Calculated properties

substitutional W on the Hf site near the interface of amorphous HfO2 on monolayer WS2, 5.7 Å into the amorphous HfO2 from interface 1, at a site bonded to 6 O / HISS (remark: one site in one model; the same calculation in HSE06 missed its lab check) / transition level above valence band of monolayer WS2 (+2/+1): 1.52 eV